formula; case; method; remark; energy of the heaped or upright form less the flat-lying form [eV]
Ag_6 on clean W-terminated WC(0001); unreacted on the surface; r2SCAN+rVV10; "this method missed its lab check; a larger cell may hold a lower, longer shape"; 0.54
tantalum cluster containing 5 atoms, supported on copper(111); unreacted on the surface; r2SCAN+rVV10; this method missed its lab check; -0.24
3 Ni atoms clustered on an α-cristobalite SiO2(101) surface having 4.9 single surface hydroxyls (one OH per Si) per nm²; unreacted on the surface; r2SCAN+rVV10; "this method missed its lab check; rests on an intact structure that is metastable against reacting with the surface; the flat form isn't level"; 0.00
a 5-atom Rh cluster on fluorinated α-Al2O3(0001), with 15.3 bridging F per nm²; unreacted with the surface; PBEsol; "the same calculation in r2SCAN+rVV10 missed its lab check; the program warned about an electronic state; the flat form isn't level"; -1.28
Ta_4 on Si(111):CH3, one CH3 per outermost Si atom; unreacted on the surface; r2SCAN+rVV10; "this method missed its lab check; may include a change of the surface itself; rests on an intact structure that is metastable against reacting with the surface"; -0.96
a 3-atom Ir cluster on monolayer WS2; unreacted with the surface; rev-vdW-DF2; the same calculation in r2SCAN+rVV10 missed its lab check; -0.57
a 6-atom Cu cluster on monolayer MoSe2; unreacted with the surface; HSE06+D3(BJ)//r2SCAN+rVV10; the same calculation in r2SCAN+rVV10 missed its lab check; -0.17
4-atom gold nucleus on the clean AlN(10-10) surface; unreacted on the surface; r2SCAN+rVV10; "this method missed its lab check; a larger cell may hold a lower, longer shape"; 0.16
3-atom titanium nucleus on the clean MgO(100) surface; unreacted on the surface; r2SCAN+rVV10; this method missed its lab check; 1.34
4-atom W cluster on TiN(111), with a full layer of O in the places of the next N, and H on one O in three; unreacted on the surface; PBEsol; "the same calculation in r2SCAN+rVV10 missed its lab check; a much lower form may have been missed; rests on an intact structure that is metastable against reacting with the surface; the flat form may be barely stable, or a saddle; an idealized termination"; -4.55
a 6-atom Ta cluster on bare TiC(100); unreacted with the surface; r2SCAN+rVV10; "this method missed its lab check; a larger cell may hold a lower, longer shape; the program warned about an electronic state"; 1.00
6-atom indium nucleus on the clean ZrN(100) surface; unreacted on the surface; r2SCAN+rVV10; "this method missed its lab check; the program warned about an electronic state"; 0.60
3-atom nickel cluster on an unsupported MoS2 monolayer with one out of 16 upper-layer S atoms missing; unreacted on the surface; rev-vdW-DF2; the same calculation in r2SCAN+rVV10 missed its lab check; 1.46
a 4-atom Ir cluster on Mo(110); unreacted with the surface; r2SCAN+rVV10; this method missed its lab check; 2.55
Mn 2-mer on monolayer hexagonal BN; unreacted on the surface; HSE06+D3(BJ)//r2SCAN+rVV10; "the same calculation in r2SCAN+rVV10 missed its lab check; the program warned about an electronic state"; 1.22
cluster of 5 Pd atoms on adsorbate-free tetragonal W2N(001) isostructural with β-Mo2N; unreacted on the surface; PBEsol; "the same calculation in r2SCAN+rVV10 missed its lab check; the surface is metastable, as it has a lower form"; 2.56